| formula | space group | system | method | remark | result |
|---|---|---|---|---|---|
| CdHg<sub>7</sub>Te<sub>8</sub> | Cm | Se<sub>Te</sub> (site 3 of 8), substitution level 1/24 | BEEF-vdW | doubtful: it includes the strain energy of another functional's geometry | substitution energy 0.0 eV |
| Cd<sub>4</sub>ZnS<sub>4</sub>Te | Imm2 | - | DFT (r2SCAN) | - | m<sub>e</sub>* 0.14 m0 |
| La<sub>2</sub>PdAgSb<sub>4</sub> | P-4m2 | Au<sub>Pd</sub>, substitution level 1/4 | hybrid DFT (HSE06) | - | DOS near E<sub>F</sub> (about ±0.4 eV) 0.361 states/eV per atom |
| (1 1 0)-oriented CoNiAs surface | F-43m | film 3.8 angstroms in thickness | HSE03 | - | DOS near E<sub>F</sub> (about ±0.2 eV) 0.511 states/eV per atom |